Simulation summary

When Fe2GeSi (P4/mmm) is calculated with DFT-r2SCAN, the theoretical density is 8.08 g/cm³, the E_hull (compound itself excluded from the hull) is 231 meV/atom, the cohesive energy E_c is 4.42 eV atom⁻¹ and the density of states at the Fermi level is 0.11 per eV per atom. We ran DFT-r2SCAN on Y3ThMn4Si4 (P4mm) and found that its theoretical density is 5.84 g/cm³, its E_hull (compound itself excluded from the hull) is 5 meV/atom, its cohesive energy E_c is 4.80 eV atom⁻¹ and its density of states at the Fermi level is 0.45 per eV per atom. We ran DFT-r2SCAN on Sr3Ge2O7 (I4/mmm) and found that its theoretical density is 5.91 g/cm³, its E_hull (compound itself excluded from the hull) is 69 meV/atom and its cohesive energy E_c is 5.31 eV atom⁻¹. When HgZn3Te4 (Pmn21) is calculated with r2SCAN+rVV10, the theoretical density is 6.36 g/cm³, the E_hull (compound itself excluded from the hull) is 9 meV/atom and the cohesive energy E_c is 2.41 eV atom⁻¹.